First-principles data

Q: What does optB88-vdW//rev-vdW-DF2 give for the reaction BN* → B* + N* on Rh(211) (remark: not checked against measurements)?
A: The surface reaction energy ΔE, each adsorbate in its own cell is 0.11 eV.

Task: estimate the PBEsol ΔSCF on r²SCAN+rVV10 geometries result for a surface Al atom (bonded to 6 Ni and 2 Al, and to Cl of the adsorbate; 0.2 Å above the adsorbate-free surface's top heavy atom; one of 2 alike) beside intact adsorbed InCl3 on bare NiAl (110) substrate (at a coverage of 1.08/nm²) (remark: its lab check passed, but had no case like this).
Answer: Al 2p3/2 core-level shift with respect to the substrate line 0.46 eV

Task: estimate the unimolecular rate theory on ωB97M-V//PBE0-D3(BJ) result for gaseous MoCp2Cl2 (10 Pa diluted in 100 Pa N₂) (remark: this method missed its lab check on main-group rates; the fastest channel needs a change of spin, so may be far slower; unsure, as CCSD(T) disagrees).
Answer: upper bound on the total one-step unimolecular decomposition rate constant, as log10(k/s⁻¹), at 100 °C -12.8, upper bound on the total one-step unimolecular decomposition rate constant, as log10(k/s⁻¹), at 200 °C -5.4, upper bound on the total one-step unimolecular decomposition rate constant, as log10(k/s⁻¹), at 300 °C -0.6, upper bound on the total one-step unimolecular decomposition rate constant, as log10(k/s⁻¹), at 400 °C 2.7 and conservative (lower-bound) decomposition temperature, total one-step unimolecular rate of 0.01 s⁻¹ 265 °C

Q: What does r²SCAN+rVV10//rev-vdW-DF2 give for the reaction Mo(NH2)F6* + H* → Mo(NH2)F5* + HF* on Mo/N-terminated β-Mo2N(001) (remark: this method puts whole depositions too far uphill; may include the slab's own magnetism)?
A: The surface reaction energy ΔE, each adsorbate in its own cell is 0.44 eV.